First-principles data

Formula & Space group & System & Method & Remark & Ionization potential (IP) [eV] \\
\hline
(11$\bar{2}$0) CdS$_2$Te$_2$Zn$_3$ surface & P3m1 & 10.3 Å thick layer & r²SCAN & - & 5.57 \\
(11$\bar{2}$0) BGaN$_2$ surface & P3m1 & 5.7 Å thick layer & HSE & - & 5.86 \\
(100) S$_2$Sc$_2$Se surface & Immm & 11.1 Å thick layer & r²SCAN & - & 5.38 \\
(110) Br$_2$Ca$_3$O$_4$Si surface & P$\bar{1}$ & 8.8 Å thick layer & r2SCAN+rVV10 & - & 6.10 \\
(100) F$_3$HMgRb$_2$ surface & Immm & 8.1 Å thick layer & HISS+SOC & - & 5.48 \\
AsSe$_2$ & C2 & free-standing 2D crystal, 2-layer slab & r²SCAN & doubtful & 5.37 \\
LaOAt & - & Se substituting for O in a sheet, 1 in 8 & GGA-PBEsol & - & 5.80 \\
(010) Ga$_2$In$_3$P$_4$Sb surface & Cm & 8.2 Å thick layer & HSE & - & 5.57 \\
(001) Ca$_2$MgO$_3$ surface & Immm & 4.9 Å thick layer & HSEsol & - & 3.80 \\
(11$\bar{2}$0) BeHgS$_2$ surface & R3m & 5.6 Å thick layer & MS-PBEl & - & 5.96 \\
Zr3SSe5 & P31m & sheet, 1 layer & HSEsol & - & 6.33 \\
Al5NAs4 & Cm & (010) surface, 5.8 Å film & LDA & - & 5.33 \\